1. bare Mo(110), surface Mo atom (bonded to 10 Mo, and to C of the adsorbate; level with the adsorbate-free surface's top heavy atom) beside the adsorbed product of the step Me* → CH2* + H* (earlier: Me is adsorbed alone), coverage 0.89 per nm²: RPBE ΔSCF on r2SCAN+rVV10 geometries (remark: the product may have lower forms) core-level Mo 3d5/2 binding energy (from the Fermi level, calibrated to one measured line) 227.79 eV, core-level Mo 3d5/2 binding-energy shift (relative to the substrate's own line) -0.10 eV